Calculated properties

Within DFT-PBEsol, the (110) surface plane of AgAuTa (P4/nmm) (8.1 Å film) is found to have an electronic DOS in a window of about ±0.2 eV centered on the Fermi energy of 0.661 states/eV per atom.

Within DFT (r2SCAN), the (110) surface of Sc5Ni4Zn (P4/mmm) (4.5 Å film) is found to have an electronic DOS in a window of about ±0.2 eV centered on the Fermi energy of 0.815 states/eV per atom.

Al2B2N3As (Cm) was studied in DFT (r2SCAN), where its electronic DOS in a window of about ±0.2 eV centered on the Fermi energy equals 0.111 states/eV per atom.

A sheet of TaNi2Te3 (P21/m) (1 layer) was studied in DFT (LDA), where its electronic DOS in a window of about ±0.2 eV centered on the Fermi energy equals 0.475 states/eV per atom.